{"formula": "V_O near the a-Hf0.5Zr0.5O2/a-SiO2 interface", "case": "a-Hf0.5Zr0.5O2 side, 2.7 Å from interface 1, local coordination 2 Hf + 1 Zr", "xc": "hybrid DFT (HSE06)", "remark": "one site in one model; a metastable level; the glass itself may hold the carrier; includes a wider rearrangement of the stack; not converged with the cell's size; a lower structure may be missing; this method missed its lab check", "transition level above valence band of amorphous Hf0.5Zr0.5O2 (+2/+1) [eV]": 4.73, "transition level below conduction band of amorphous Hf0.5Zr0.5O2 (+2/+1) [eV]": 0.58, "transition level above valence band of amorphous SiO2 (+2/+1) [eV]": 5.47, "transition level below conduction band of amorphous SiO2 (+2/+1) [eV]": 2.01}